DFT results

* amorphous Si$_{3}$N$_{4}$ surface with 4.3 NH$_{2}$ and 4.3 NH groups per nm², B atom (bonded to 3 F, and to N of the surface) of intact adsorbed BF3, surface coverage 0.86 nm⁻²: r2SCAN ΔSCF on r2SCAN+rVV10 geometries (remark: its lab check passed, but had no case like this; one small patch, and a learned potential made the glass; the surface is metastable, as it has a lower form) B 1s BE (vs. E$_{vac}$ of the adsorbate-free surface, one-point calibration to experiment) 197.96 eV
* pristine ruthenium (0001) substrate, B atom (bonded to 3 Cl, and to 3 Ru of the surface) of intact adsorbed BCl3, surface coverage 0.99 nm⁻²: PBEsol ΔSCF on r2SCAN+rVV10 geometries (remark: its lab check passed, but had no case like this; at best metastable, as a reacted form is lower) BE(B 1s) relative to the Fermi edge with single-line experimental calibration 191.94 eV